Simulation summary

[r2SCAN+rVV10] BaAl2Te4 (#125), (210) face, outermost layer BaTe (out of BaAl2Te2), subsurface Te, Al2Te (out of BaAl2Te2) and Te: mean tensile surface stress (τ_11 + τ_22)/2 = 0.2 N/m
[r2SCAN+rVV10] InGeSe3 (#162), (10-13) face, outermost layer Se, subsurface Se, Ge (out of GeSe), Se (out of GeSe), In, Se and Se: outward displacement of the outermost Se atoms relative to the slab centre = -0.08 Å
[r2SCAN] monoclinic hafnia, Ba-Sn pair (Ba_Hf–Sn_Hf): metastable (3−/2−) charge transition level above the VBM = 4.44 eV
[r2SCAN with HSE06 band edges] monoclinic lanthanum tantalate, O self-interstitial (O_i) (remark: further charges may be stable): zero-phonon line energy E_ZPL for capture of a hole by the defect with charge -2 = 2.52 eV, reorganization energy for hole capture by the q = -2 defect = 1.66 eV, emission peak energy for radiative hole capture in charge state -2 = 0.85 eV, PL FWHM (300 K, hole capture, initial charge -2) = 0.71 eV